Simulation summary

crystal & space group & system & method & shortest Ar-Ti distance [Å] & distance of Ar from the nearest ideal Ti site [Å] & length of Ar's hop [Å] \\
\hline
Ti5Si3 (pentatitanium trisilicide) & P63/mcm & Ar interstitial migration, highest TS for [001] diffusion, Ar–Ti coordination number 3 & r2SCAN & 2.26 & 1.86 & 2.56 \\